DFT results

## TlYBeF6 (P21/m)
r²SCAN results
conduction-band effective mass: 0.98 m_e

## triclinic Cr2CuBaO8 (P-1)
r²SCAN results
conduction-band effective mass: 11.00 m_e